Simulation summary

HSE06 run on Ca2Rh3O8 [#12] finished: maximum absolute site-projected moment within Rh spheres = 0.55 μ_B, maximum absolute site-projected moment within O spheres = 0.27 μ_B
r²SCAN run on Sc4Ga3Sn [#44] finished: zz component of the Sn electric-field-gradient tensor in its principal axis system = -8.54 ×10²¹ V/m², EFG asymmetry parameter η at the Sn site = 0.04
r²SCAN run on rhombohedral PbNb2O6 [R3m] finished: electron occupation of the 2p subshell per oxygen atom = 4.8, O 2p-band center vs. VBM (occupied states) = -2.27 eV
r²SCAN run on CaLa2MgCo [#123] finished: magnetic moment per atom = 0.00 Bohr magnetons per atom